{"formula": "SrNiF6 (11-20) surface", "sg": "R-3m, No. 166", "case": "thickness t = 10.7 Å", "xc": "HSE06", "CBM depth below vacuum [eV]": 7.06}
{"formula": "Rb2K2CdP2 (11-20) surface", "sg": "R-3m, No. 166", "case": "thickness t = 5.8 Å", "xc": "HSE06", "CBM depth below vacuum [eV]": 1.26}
{"formula": "RbAu2PSe4 (010) surface", "sg": "I222, No. 23", "case": "thickness t = 12.0 Å", "xc": "GGA-PBEsol", "CBM depth below vacuum [eV]": 3.66}
{"formula": "InSbSe2", "sg": "R-3m", "case": "(10-10) surface, 9.6 Å film", "xc": "LDA", "CBM depth below vacuum [eV]": 4.40}
{"formula": "Ga4BAs4Sb", "sg": "R3m", "case": "(11-20) surface, 3.9 Å film", "xc": "r²SCAN", "CBM depth below vacuum [eV]": 3.76}
{"formula": "Bi3InSe6 (010) surface", "sg": "P21/m, No. 11", "case": "thickness t = 6.2 Å", "xc": "GGA-PBEsol", "CBM depth below vacuum [eV]": 4.40}
{"formula": "Tl2RuCl2Br4 (110) surface", "sg": "C2/m, No. 12", "case": "thickness t = 5.7 Å", "xc": "HSE06", "remark": "doubtful: this k-mesh is coarse for a metal", "CBM depth below vacuum [eV]": 5.52}
{"formula": "MnPt3O8", "case": "nanosheet", "xc": "EV93", "CBM depth below vacuum [eV]": 5.28}